{"formula": "amorphous SiO2 with 4.1 OH per nm²", "case": "C atom (in C6H16NSi; bonded to 2 H, N and C; one of 2 alike) of the adsorbed product of the step O-H* + SiMe3(NEt2) → O-SiMe2(NEt2)* + CH4, coverage 0.69 per nm²", "xc": "PBEsol ΔSCF on r²SCAN+rVV10 geometries", "remark": "not checked against measurements; one small patch, and a learned potential made the glass; the surface is metastable, as it has a lower form; the product may have lower forms", "core-level C 1s binding-energy shift (relative to C bonded to 2 H, N and C in gaseous SiMe3(NEt2)) [eV]": -0.14}